Simulation summary

DFT-r2SCAN predicts that RbLiBr2 [Cmcm] has a total magnetic moment per atom of 0.00 μ_B/atom. DFT-PBEsol predicts that SrCd4 [I4/mmm] has a V/N of 25.8 Å³ per atom. r2SCAN+rVV10 predicts that BaGa2Po4 [I422] has a total magnetic moment per atom of 0.00 μ_B/atom. perturbation theory (r2SCAN) predicts that Sr3BiN [Pm-3m] has a clamped-ion permittivity ε_∞ used for AMSET transport calculations of 9.3.